DFT-HSE06 predicts that the (20-1) surface of C12H9I2N3Pb (space group Cc) (ending in H over H and C2I, from the bulk band edges) has an electron affinity χ of 3.30 eV.
DFT-r2SCAN predicts that a (101) slab of ZnMo2O7 (space group P2_1) (O termination above O and Mo, from the bulk band edges) has an electron affinity χ of 5.32 eV.
DFT-r2SCAN predicts that the (100) surface of Ca3Al2N4 (space group C2/c) (ending in half a plane of Ca over CaN, from the bulk band edges) has an electron affinity χ of -0.81 eV.
DFT-HSE06 predicts that a (102) slab of chalcopyrite silver indium sulfide (AgInS2 termination above AgInS2, from the bulk band edges) has an electron affinity χ of 4.92 eV.
DFT-HSE06 gives the (102) surface of MgBeTe2 (space group I-42d) (ending in Te over Mg2Be2Te2, from the bulk band edges) an electron affinity χ of 3.11 eV.
DFT-r2SCAN predicts that the (100) surface of MgAlO(PO4) (space group P21/c) (ending in Mg over O, from the bulk band edges) has an electron affinity χ of 2.93 eV.
r2SCAN+rVV10 predicts that a (21-30) slab of wurtzite gallium antimonide (GaSb termination above GaSb, from the bulk band edges) has an electron affinity χ of 4.07 eV. When GaSb (F-43m) is measured, the electron affinity is 4.06 eV (approximate value).
DFT-r2SCAN predicts that a (001) slab of BeCdGe2As4 (space group I-4) (half a layer of As termination above BeGe, from the bulk band edges) has an electron affinity χ of 4.64 eV.
DFT-HSE06 gives a (001) slab of copper(I) sulfate (space group Fddd) (CuO2 termination above S, from the bulk band edges) an electron affinity χ of 2.99 eV.
DFT-r2SCAN gives a (001) slab of Hf2Pd2InBi (space group I-42d) (half a layer of Pd termination above Hf2InBi, from the bulk band edges) an electron affinity χ of 3.77 eV.
r2SCAN+U gives a (100) slab of SrHfVO5 (space group C2/c) (O termination above O and SrHfVO, from the bulk band edges) an electron affinity χ of 3.51 eV.
DFT-r2SCAN gives a (010) slab of Gd2W4O15 (space group P-1) (O termination above O and W, from the bulk band edges) an electron affinity χ of 3.93 eV.
DFT-HSE06 predicts that the (10-1) surface of X2-Y2SiO5 (space group C2/c) (ending in O over O and Y, from the bulk band edges) has an electron affinity χ of 1.58 eV.
DFT-HSE06 predicts that a (110) slab of spinel MgRh2O4 (half a layer of O termination above half a layer of Rh, half a layer of O and MgRhO2, from the bulk band edges) has an electron affinity χ of 3.36 eV.
DFT-r2SCAN predicts that a (101) slab of K4ThMo4O16 (space group I4_1/a) (O (out of KO) termination above K (out of KMo), Mo (out of KMo), 2 O, O, O, K (out of KO) and 2 O, from the bulk band edges) has an electron affinity χ of 2.52 eV.
DFT-HSE06 gives a (001) slab of CaScS2F (space group P4/nmm) (S termination above Sc, from the bulk band edges) an electron affinity χ of 4.76 eV.